r2SCAN shifted to the HSE06 gap + spin-orbit coupling predicts that BaPbSiS4 (No. 11) has a direct absorption edge (α = 1 μm⁻¹) of 3.14 eV, a theoretical excess of the optical onset over the energy gap of 0.16 eV, a direct absorption edge (α = 10 μm⁻¹) of 3.35 eV, a direct absorption coefficient at 589 nm of 0.00 per μm and a theoretical maximum power conversion efficiency of a 0.5 μm thick solar cell from direct absorption of 3.4 %.

r2SCAN+rVV10 shifted to the HSE06 gap predicts that Fr4IBr3 (No. 65) has a direct absorption edge (α = 1 μm⁻¹) of 4.78 eV, a theoretical excess of the optical onset over the energy gap of 0.12 eV, a direct absorption edge (α = 10 μm⁻¹) of 5.64 eV, a direct absorption coefficient at 589 nm of 0.00 per μm and a theoretical maximum power conversion efficiency of a 0.5 μm thick solar cell from direct absorption of 0.0 %.

r2SCAN+rVV10 shifted to the HSE06 gap predicts that C8H16N2O2 (No. 14) has a direct absorption edge (α = 1 μm⁻¹) of 5.53 eV, a theoretical excess of the optical onset over the energy gap of 0.00 eV, a direct absorption edge (α = 10 μm⁻¹) of 5.53 eV, a direct absorption coefficient at 589 nm of 0.00 per μm and a theoretical maximum power conversion efficiency of a 0.5 μm thick solar cell from direct absorption of 0.0 %.

r2SCAN shifted to the HSE06 gap gives Na6Si2S7 (No. 15) a direct absorption edge (α = 1 μm⁻¹) of 4.60 eV, a theoretical excess of the optical onset over the energy gap of 0.33 eV, a direct absorption edge (α = 10 μm⁻¹) of 4.92 eV, a direct absorption coefficient at 589 nm of 0.00 per μm and a theoretical maximum power conversion efficiency of a 0.5 μm thick solar cell from direct absorption of 0.0 %.

r2SCAN+rVV10 shifted to the HSE06 gap gives C10H16N2O9S3 (No. 2) a direct absorption edge (α = 1 μm⁻¹) of 5.30 eV, a theoretical excess of the optical onset over the energy gap of 0.03 eV, a direct absorption edge (α = 10 μm⁻¹) of 5.59 eV, a direct absorption coefficient at 589 nm of 0.00 per μm and a theoretical maximum power conversion efficiency of a 0.5 μm thick solar cell from direct absorption of 0.0 %.

r2SCAN shifted to the HSE06 gap predicts that Na3CeY2S6 (C2/m) has a direct absorption edge (α = 1 μm⁻¹) of 3.06 eV, a theoretical excess of the optical onset over the energy gap of 0.15 eV, a direct absorption edge (α = 10 μm⁻¹) of 5.54 eV, a direct absorption coefficient at 589 nm of 0.00 per μm and a theoretical maximum power conversion efficiency of a 0.5 μm thick solar cell from direct absorption of 3.1 %.

r2SCAN shifted to the HSE06 gap gives Rb2ThF6 (P-62m) a direct absorption edge (α = 1 μm⁻¹) of 8.82 eV, a theoretical excess of the optical onset over the energy gap of 0.09 eV, a direct absorption edge (α = 10 μm⁻¹) of 8.99 eV, a direct absorption coefficient at 589 nm of 0.00 per μm and a theoretical maximum power conversion efficiency of a 0.5 μm thick solar cell from direct absorption of 0.0 %.

r2SCAN+rVV10 shifted to the HSE06 gap predicts that C4H8AgNO3S2 (No. 14) has a direct absorption edge (α = 1 μm⁻¹) of 4.01 eV, a theoretical excess of the optical onset over the energy gap of 0.14 eV, a direct absorption edge (α = 10 μm⁻¹) of 4.12 eV, a direct absorption coefficient at 589 nm of 0.00 per μm and a theoretical maximum power conversion efficiency of a 0.5 μm thick solar cell from direct absorption of 0.0 %.

r2SCAN+rVV10 shifted to the HSE06 gap gives KLiBr2 (No. 63) a direct absorption edge (α = 1 μm⁻¹) of 5.74 eV, a theoretical excess of the optical onset over the energy gap of 0.10 eV, a direct absorption edge (α = 10 μm⁻¹) of 6.65 eV, a direct absorption coefficient at 589 nm of 0.00 per μm and a theoretical maximum power conversion efficiency of a 0.5 μm thick solar cell from direct absorption of 0.0 %.

r2SCAN shifted to the HSE06 gap gives Pm3OSF5 (Pm) (remark: 4f levels left out) a direct absorption edge (α = 1 μm⁻¹) of 4.97 eV, a theoretical excess of the optical onset over the energy gap of 0.30 eV, a direct absorption edge (α = 10 μm⁻¹) of 5.15 eV, a direct absorption coefficient at 589 nm of 0.00 per μm and a theoretical maximum power conversion efficiency of a 0.5 μm thick solar cell from direct absorption of 0.0 %.

r2SCAN shifted to the HSE06 gap gives Lu2WO6 (No. 15) a direct absorption edge (α = 1 μm⁻¹) of 4.54 eV, a theoretical excess of the optical onset over the energy gap of 0.64 eV, a direct absorption edge (α = 10 μm⁻¹) of 4.96 eV, a direct absorption coefficient at 589 nm of 0.00 per μm and a theoretical maximum power conversion efficiency of a 0.5 μm thick solar cell from direct absorption of 0.0 %.

r2SCAN shifted to the HSE06 gap predicts that AgGeTaO5 (C2/c) has a direct absorption edge (α = 1 μm⁻¹) of 4.48 eV, a theoretical excess of the optical onset over the energy gap of 0.52 eV, a direct absorption edge (α = 10 μm⁻¹) of 4.65 eV, a direct absorption coefficient at 589 nm of 0.00 per μm and a theoretical maximum power conversion efficiency of a 0.5 μm thick solar cell from direct absorption of 0.0 %.

r2SCAN shifted to the HSE06 gap gives RbTlSbF5 (No. 63) a direct absorption edge (α = 1 μm⁻¹) of 5.40 eV, a theoretical excess of the optical onset over the energy gap of 0.01 eV, a direct absorption edge (α = 10 μm⁻¹) of 5.76 eV, a direct absorption coefficient at 589 nm of 0.00 per μm and a theoretical maximum power conversion efficiency of a 0.5 μm thick solar cell from direct absorption of 0.0 %.

r2SCAN+U shifted to the HSE06 gap gives YMnPaO6 (No. 149) a direct absorption edge (α = 1 μm⁻¹) of 3.45 eV, a theoretical excess of the optical onset over the energy gap of 0.24 eV, a direct absorption edge (α = 10 μm⁻¹) of 3.60 eV, a direct absorption coefficient at 589 nm of 0.00 per μm and a theoretical maximum power conversion efficiency of a 0.5 μm thick solar cell from direct absorption of 1.6 %.

r2SCAN shifted to the HSE06 gap + spin-orbit coupling predicts that Cs2HfIBr5 (No. 107) has a direct absorption edge (α = 1 μm⁻¹) of 3.56 eV, a theoretical excess of the optical onset over the energy gap of 0.14 eV, a direct absorption edge (α = 10 μm⁻¹) of 3.90 eV, a direct absorption coefficient at 589 nm of 0.00 per μm and a theoretical maximum power conversion efficiency of a 0.5 μm thick solar cell from direct absorption of 1.1 %.

r2SCAN shifted to the HSE06 gap gives Ba2La2MgTi3O12 (No. 166) a direct absorption edge (α = 1 μm⁻¹) of 4.05 eV, a theoretical excess of the optical onset over the energy gap of 0.12 eV, a direct absorption edge (α = 10 μm⁻¹) of 4.37 eV, a direct absorption coefficient at 589 nm of 0.00 per μm and a theoretical maximum power conversion efficiency of a 0.5 μm thick solar cell from direct absorption of 0.0 %.

r2SCAN shifted to the HSE06 gap gives Ruddlesden–Popper Li2SrTa2O7 (No. 139) a direct absorption edge (α = 1 μm⁻¹) of 4.85 eV, a theoretical excess of the optical onset over the energy gap of 1.16 eV, a direct absorption edge (α = 10 μm⁻¹) of 5.01 eV, a direct absorption coefficient at 589 nm of 0.00 per μm and a theoretical maximum power conversion efficiency of a 0.5 μm thick solar cell from direct absorption of 0.0 %.

r2SCAN+rVV10 shifted to the HSE06 gap predicts that C9H14O5 (No. 4) has a direct absorption edge (α = 1 μm⁻¹) of 5.89 eV, a theoretical excess of the optical onset over the energy gap of 0.03 eV, a direct absorption edge (α = 10 μm⁻¹) of 7.49 eV, a direct absorption coefficient at 589 nm of 0.00 per μm and a theoretical maximum power conversion efficiency of a 0.5 μm thick solar cell from direct absorption of 0.0 %.

r2SCAN shifted to the HSE06 gap predicts that SrLa2F8 (No. 8) has a direct absorption edge (α = 1 μm⁻¹) of 9.09 eV, a theoretical excess of the optical onset over the energy gap of 0.07 eV, a direct absorption edge (α = 10 μm⁻¹) of 9.22 eV, a direct absorption coefficient at 589 nm of 0.00 per μm and a theoretical maximum power conversion efficiency of a 0.5 μm thick solar cell from direct absorption of 0.0 %.

r2SCAN+rVV10 shifted to the HSE06 gap gives In(IO3)2(OH)·H2O (No. 2) a direct absorption edge (α = 1 μm⁻¹) of 5.21 eV, a theoretical excess of the optical onset over the energy gap of 0.22 eV, a direct absorption edge (α = 10 μm⁻¹) of 5.37 eV, a direct absorption coefficient at 589 nm of 0.00 per μm and a theoretical maximum power conversion efficiency of a 0.5 μm thick solar cell from direct absorption of 0.0 %.

r2SCAN+rVV10 shifted to the HSE06 gap predicts that MgP4O6Cl10 (P-1) has a direct absorption edge (α = 1 μm⁻¹) of 5.84 eV, a theoretical excess of the optical onset over the energy gap of 0.35 eV, a direct absorption edge (α = 10 μm⁻¹) of 7.21 eV, a direct absorption coefficient at 589 nm of 0.00 per μm and a theoretical maximum power conversion efficiency of a 0.5 μm thick solar cell from direct absorption of 0.0 %.

r2SCAN+rVV10 shifted to the HSE06 gap predicts that C12H7F4I2NO (No. 2) has a direct absorption edge (α = 1 μm⁻¹) of 4.07 eV, a theoretical excess of the optical onset over the energy gap of 0.03 eV, a direct absorption edge (α = 10 μm⁻¹) of 4.12 eV, a direct absorption coefficient at 589 nm of 0.00 per μm and a theoretical maximum power conversion efficiency of a 0.5 μm thick solar cell from direct absorption of 0.0 %.

r2SCAN+rVV10 shifted to the HSE06 gap gives C16H14N4O2S (P-1) a direct absorption edge (α = 1 μm⁻¹) of 3.63 eV, a theoretical excess of the optical onset over the energy gap of 0.05 eV, a direct absorption edge (α = 10 μm⁻¹) of 3.71 eV, a direct absorption coefficient at 589 nm of 0.00 per μm and a theoretical maximum power conversion efficiency of a 0.5 μm thick solar cell from direct absorption of 0.8 %.

r2SCAN+rVV10 shifted to the HSE06 gap gives C10H8O2 (No. 4) a direct absorption edge (α = 1 μm⁻¹) of 3.86 eV, a theoretical excess of the optical onset over the energy gap of 0.17 eV, a direct absorption edge (α = 10 μm⁻¹) of 3.96 eV, a direct absorption coefficient at 589 nm of 0.00 per μm and a theoretical maximum power conversion efficiency of a 0.5 μm thick solar cell from direct absorption of 0.1 %.

r2SCAN+rVV10 shifted to the HSE06 gap gives DyErSe2Br2 (No. 25) (remark: 4f levels left out) a direct absorption edge (α = 1 μm⁻¹) of 3.83 eV, a theoretical excess of the optical onset over the energy gap of 0.68 eV, a direct absorption edge (α = 10 μm⁻¹) of 3.93 eV, a direct absorption coefficient at 589 nm of 0.00 per μm and a theoretical maximum power conversion efficiency of a 0.5 μm thick solar cell from direct absorption of 0.4 %.

r2SCAN shifted to the HSE06 gap gives Nd2CuO4 (No. 64) (remark: 4f levels left out) a direct absorption edge (α = 1 μm⁻¹) of 3.53 eV, a theoretical excess of the optical onset over the energy gap of 0.21 eV, a direct absorption edge (α = 10 μm⁻¹) of 3.64 eV, a direct absorption coefficient at 589 nm of 0.00 per μm and a theoretical maximum power conversion efficiency of a 0.5 μm thick solar cell from direct absorption of 1.0 %.

r2SCAN+rVV10 shifted to the HSE06 gap predicts that NaInGa2Cl8 (No. 147) has a direct absorption edge (α = 1 μm⁻¹) of 5.74 eV, a theoretical excess of the optical onset over the energy gap of 0.21 eV, a direct absorption edge (α = 10 μm⁻¹) of 5.74 eV, a direct absorption coefficient at 589 nm of 0.00 per μm and a theoretical maximum power conversion efficiency of a 0.5 μm thick solar cell from direct absorption of 0.0 %.

r2SCAN+rVV10 shifted to the HSE06 gap predicts that Na2HgCl4 (No. 65) has a direct absorption edge (α = 1 μm⁻¹) of 4.52 eV, a theoretical excess of the optical onset over the energy gap of 0.78 eV, a direct absorption edge (α = 10 μm⁻¹) of 4.85 eV, a direct absorption coefficient at 589 nm of 0.00 per μm and a theoretical maximum power conversion efficiency of a 0.5 μm thick solar cell from direct absorption of 0.0 %.

r2SCAN shifted to the HSE06 gap gives K2O2 (No. 64) a direct absorption edge (α = 1 μm⁻¹) of 4.37 eV, a theoretical excess of the optical onset over the energy gap of 0.25 eV, a direct absorption edge (α = 10 μm⁻¹) of 4.94 eV, a direct absorption coefficient at 589 nm of 0.00 per μm and a theoretical maximum power conversion efficiency of a 0.5 μm thick solar cell from direct absorption of 0.0 %.

r2SCAN+rVV10 shifted to the HSE06 gap gives CsRb(SeH)2 (No. 6) a direct absorption edge (α = 1 μm⁻¹) of 3.68 eV, a theoretical excess of the optical onset over the energy gap of 0.05 eV, a direct absorption edge (α = 10 μm⁻¹) of 4.48 eV, a direct absorption coefficient at 589 nm of 0.00 per μm and a theoretical maximum power conversion efficiency of a 0.5 μm thick solar cell from direct absorption of 0.6 %.

r2SCAN shifted to the HSE06 gap gives CsKPoO3 (No. 164) a direct absorption edge (α = 1 μm⁻¹) of 4.59 eV, a theoretical excess of the optical onset over the energy gap of 0.20 eV, a direct absorption edge (α = 10 μm⁻¹) of 4.68 eV, a direct absorption coefficient at 589 nm of 0.00 per μm and a theoretical maximum power conversion efficiency of a 0.5 μm thick solar cell from direct absorption of 0.0 %.

r2SCAN+rVV10 shifted to the HSE06 gap predicts that C6H20FeN14O8 (No. 2) has a direct absorption edge (α = 1 μm⁻¹) of 3.22 eV, a theoretical excess of the optical onset over the energy gap of 0.15 eV, a direct absorption edge (α = 10 μm⁻¹) of 3.29 eV, a direct absorption coefficient at 589 nm of 0.00 per μm and a theoretical maximum power conversion efficiency of a 0.5 μm thick solar cell from direct absorption of 2.0 %.